O on N's site in a stack of orthorhombic Hf0.5Zr0.5O2 between TiN(111) electrodes with 5.6 more O per nm², 1.1 angstrom beneath interface no. 1 within the electrode, bonding partners 6 Ti, 6.3×10¹³ per square centimetre by PBEsol (remark: one site in one model) -> QTAIM atomic charge of O -1.41 e
O interstitial in a stack of monoclinic HfO2(010) between two TiN(001) electrodes with 7.5 more O per nm², site: outer electrode plane at interface 2, sheet concentration: 9.4×10¹³/cm² by HSE06 (remark: one site in one model; the defect moves or rebonds away from this site) -> QTAIM atomic charge of O -1.32 e
O_N in the TaN(001)/a-HfO2/TaN(001) stack, interface 1, first electrode layer from the oxide, 1 hafnium and 5 tantalum neighbours, N = 8.0×10¹³ cm⁻² by PBEsol (remark: one site in one model) -> QTAIM atomic charge of O -1.37 e